Simulation summary

PBE gives a (110) slab of HfCd (~9 Å thick ({100} of the parent cubic lattice), outermost Cd replaced by Ga) a density of states N(E) averaged over approximately EF ± 0.2 eV of 0.866 states/eV per atom.